r²SCAN, for one domain at 0 K gives Ba4HfTi3O12 (R3m) an absolute value of the piezoelectric charge constant d_33 along the c axis of 7.3 pC/N. r²SCAN, for one domain at 0 K predicts that NaBaCdGaS4 (I-4) has an absolute value of the piezoelectric charge constant d_33 along the c axis of 0.0 pC/N. r²SCAN+rVV10, for one domain at 0 K predicts that MgTeS₃ (P6₃) has an absolute value of the piezoelectric charge constant d_33 along the c axis of 16.6 pC/N. r²SCAN, for one domain at 0 K gives zinc-blende gallium arsenide an absolute value of the piezoelectric charge constant d_33 along the c axis of 0.0 pC/N. r²SCAN, for one domain at 0 K gives TaMg₂N₃ (Cmc2₁) an absolute value of the piezoelectric charge constant d_33 along the c axis of 24.9 pC/N. r²SCAN, for one domain at 0 K predicts that Na2TiF6 (R3) has an absolute value of the piezoelectric charge constant d_33 along the c axis of 6.2 pC/N. r²SCAN, for one domain at 0 K gives WMg₃N₄ (Pmn2₁) an absolute value of the piezoelectric charge constant d_33 along the c axis of 14.3 pC/N. r²SCAN, for one domain at 0 K gives Al₇CuLiO₁₄H₅ (R3m) an absolute value of the piezoelectric charge constant d_33 along the c axis of 28.8 pC/N. r²SCAN, for one domain at 0 K gives CuCaLiGeS₄ (Pc) an absolute value of the piezoelectric charge constant d_33 along the c axis of 24.0 pC/N. r²SCAN, for one domain at 0 K predicts that Rb3K3BaHfNb6O21 (R3) has an absolute value of the piezoelectric charge constant d_33 along the c axis of 11.0 pC/N. r²SCAN, for one domain at 0 K predicts that Zn₂MgSrO₄ (Pmn2₁) has an absolute value of the piezoelectric charge constant d_33 along the c axis of 12.8 pC/N. r²SCAN, for one domain at 0 K predicts that barium titanate (Cmc2₁) has an absolute value of the piezoelectric charge constant d_33 along the c axis of 12.2 pC/N. PBEsol, for one domain at 0 K predicts that kappa-gallium oxide (Pna2₁) has an absolute value of the piezoelectric charge constant d_33 along the c axis of 5.4 pC/N.